Simulation summary

L21 MnRu2Sn by PBEsol (remark: not the ground state) => volume 14.5 Å³ per atom